Computed values

compound & symmetry & case & method & remark & result \\
\hline
LiRh$_2$Zr & P4/mmm & strained +2.4% in shear between [110] and [001] & r²SCAN & - & DOS within ~0.2 eV of E$_F$ 0.432 states/eV per atom; avg. Fermi velocity v$_F$ 5.337 10⁵ m/s; strain energy 1.767 meV per atom; shear stress 1.586 GPa \\
Nb$_6$C$_2$O$_3$N & Cm & - & MACE-MPA-0 (machine-learned potential) & doubtful: it relaxed to a cell whose proportions differ from the given one's by over 8% & isotropic shear modulus μ (Hill approximation) 74.32 GPa; E$_{Hill}$ 200.1 GPa; highest Γ-point phonon frequency of the simulation cell 488.4 cm-1; Nb$_3$CN$_2$–Nb$_3$CO$_2$ mixing energy (Amm2 endmembers as reference) 29.89 meV per atom; ν$_{VRH}$ 0.346; longitudinal acoustic velocity (polycrystalline average) 6.407 km/s \\